Computed values

According to PET-OMat-S (machine-learned potential), the (112̄0) face of Al6 Ni1 Rh3 [#156] (8.2 Å film) has a specific surface energy of 1.5 J/m².